First-principles data

According to DFT-HSE06, a N(C)-P(C) pair in 4H-carborundum (lowest formation energy configuration for each q) (remark: a charge isn't stable at this strain; not checked against measurements) has a strain-induced shift in formation energy under +2% in-plane biaxial strain on (001), q = +1, EF = E_VBM of -402 meV.